We ran rMGGAC on W2Pb2S3Se5 [P3m1] and found that its electronic DOS in a window of about ±0.4 eV centered on the Fermi energy is 0.420 states/eV per atom. We ran r2SCAN on AuAg9 [P4/m] and found that its volume is 17.3 Å³ per atom. When Mn3Si [Fm-3m] is calculated with LDA (remark: doubtful: the cell isn't fully relaxed), the electronic DOS in a window of about ±0.2 eV centered on the Fermi energy is 1.211 states/eV per atom, the ⟨vF⟩ is 1.748 10⁵ m/s, the degree of spin polarisation around EF is 44.71 % and the maximum site-projected spin moment is 1.537 μ_B. Experimentally, it has an ordered moment of 2 μB (Heusler type, for Mn, Mn I site, approximate). When ordered Cd0.375Hg0.625O [P1] is calculated with r²SCAN+D3(BJ), the longest Cd bond length in the first coordination shell is 2.475 Å.